Calculated properties

BaGd2Sc2O7 (P42/mnm) was studied in r²SCAN, where its field gradient Vzz (Ba) equals -12.1 ×10²¹ V/m², its field gradient's asymmetry (Ba) equals 0.51, its quadrupole coupling size (Ba) equals 69.1 MHz, its highest NQR line (Ba) equals 36.0 MHz, its field gradient Vzz (Gd) equals 10.1 ×10²¹ V/m² and its field gradient's asymmetry (Gd) equals 0.47.

Sc6Zn5Ge (Cmmm) was studied in r²SCAN, where its field gradient Vzz (Ge) equals 1.46 ×10²¹ V/m², its field gradient's asymmetry (Ge) equals 0.62, its quadrupole coupling size (Ge) equals 6.91 MHz and its highest NQR line (Ge) equals 1.12 MHz.

Within r²SCAN+rVV10, Sr3In2O5Br2 (I4/mmm) is found to have a field gradient Vzz (In) of 9.16 ×10²¹ V/m², a field gradient's asymmetry (In) of 0.00, a quadrupole coupling size (In) of 171 MHz, a highest NQR line (In) of 28.5 MHz, a field gradient Vzz (Br) of 3.83 ×10²¹ V/m² and a field gradient's asymmetry (Br) of 0.00.

Within r²SCAN, CaZrNi2As2 (P63/mmc, no. 194) is found to have a field gradient Vzz (Ca) of -0.50 ×10²¹ V/m², a field gradient's asymmetry (Ca) of 0.00, a quadrupole coupling size (Ca) of 0.495 MHz, a highest NQR line (Ca) of 0.106 MHz, a field gradient Vzz (Zr) of 0.66 ×10²¹ V/m² and a field gradient's asymmetry (Zr) of 0.00.